Calculated properties

crystal	space group	theory	enthalpy of formation [eV/atom]
rhombohedral Ba3MgSi8	R32, no. 155	r²SCAN	-0.28
YAu2Al	P63/mmc	r²SCAN	-0.82
ScTi2N2	R-3m	r²SCAN	-1.70
hexagonal CuZn5	P-62m, no. 189	r2SCAN+rVV10	-0.07